First-principles data

When Pt4Zr3Sb4 (I-42m) is calculated with HSE06 with spin-orbit coupling, the computed bandgap is 1.3 eV. When Th2MnN3 (Immm) is calculated with PBEsol+DMFT at 600 K, the magnetic-ion contribution to the states at the poorer edge of the DMFT gap (0 if there is no gap or a wide band sets it) is 0.00 %. We ran r2SCAN on Cu2Ca2Te3 (C2/m) and found that its V/N is 27 Å^3/atom. We ran r2SCAN+rVV10 on PbZr3O2 (C2/m) and found that its V/N is 18 Å^3/atom.